Computed values

Within SevenNet-0 (machine-learned potential), ZrNiSi in C2/m is found to have a lowest optical phonon at the zone centre (negative if imaginary) of 106.0 cm⁻¹.
Within PBEsol, Mg3VO4 in No. 13 (under biaxial strain of -1.2% in the (100) plane) is found to have a lowest optical phonon at the zone centre (negative if imaginary) of 122.9 cm⁻¹.